Calculations on B on Al's site next to Y on Al's site in wurtzite AlN (P63mc) (charge +1, spin 1/2, about Cs symmetry, nucleus: Al with 4 N at 1.85 to 1.91 Å, 1.91 Å from the atom with the most spin, mean of 2 alike) with HSE06 (remark: the sign means little, as η is near 1) yield a ²⁷Al quadrupolar coupling constant of 5.18 MHz and an EFG asymmetry parameter η of 0.95.

With r2SCAN on HSE06 geometries, we obtain for Tc at the Al position (Tc<sub>Al</sub>) in alpha-Al<sub>2</sub>O<sub>3</sub> (charge +1, spin 3/2, about C3 symmetry, nucleus: Al with 6 O at 1.85 to 1.98 Å, 3.52 Å from the atom with the most spin, mean of 3 alike) a ²⁷Al quadrupolar coupling constant of -1.50 MHz and a N↑ − N↓ in the atom's Voronoi cell of 0.003 electrons.